First-principles data

Within HSE06, MgGeZn₂S₂O₂ (space group Pmm2) is found to have a crystallographic density Dx of 3.599 g/cm3, a ⟨dNN⟩ of 2.115 Å, a unit-cell parameter a of 3.470 Å, a unit cell dimension b of 7.827 Å, a unit cell dimension c of 5.501 Å and an average distance between O and its 4 nearest neighbours of 2.082 Å.

Within N12-SX, Na₂TlInBr₄ (space group P2/m) is found to have a calculated Eg (direct) of 3.535 eV.